Simulation summary

r2SCAN on r2SCAN+rVV10 geometries predicts that an F atom (bonded to Cl; accepting an H bond from N; one of 3 alike) of intact adsorbed ClF3 on Si(100)-2×1 surface saturated with H–Si–Si–NH2 dimers, all oriented the same way within a row (coverage 0.85 × 10¹⁴ cm⁻²) (remark: at best metastable, as a reacted form is lower) has a net Bader charge of the fluorine atom in the ground state of -0.54 e and an initial-state F 1s CLS range over like atoms (max − min) of 0.30 eV.